Formula	Space group	System	Method	net atomic charge of Li from Bader analysis, lowest-energy state [e]	μ(Li) in the lowest-energy state [Bohr magnetons]	Ground-state relaxation volume [Å3]	Minimum Li-B distance in the ground state [angstrom]	Minimum Li-Zr distance in the ground state [angstrom]
ZrB2	P6/mmm	Li migration by the interstitial mechanism	r²SCAN	0.76	0	9.3	1.89	2.05